[DFT (PBEsol)] TiVCr2N4 (space group P2/m) (remark: doubtful: it relaxed to a cell whose proportions differ from the given one's by over 8%): mean atomic volume = 9 Å³/atom